third transition state in the aqueous cleavage of the Ge-O bond of Ge(OH)3-OSiH3 (a cluster model of SiGe's oxide) by HF, 1 further explicit water, etchant at 1 mol/L, associative path; at this point: Ge-O breaks; ωB97M-V/SMD//B3LYP-D4; Ge-O Wiberg bond order (bond to the leaving group) 0.11; IAO charge on the central Ge atom 1.82 e; intrinsic atomic orbital (IAO) charge of the departing oxygen -0.89 e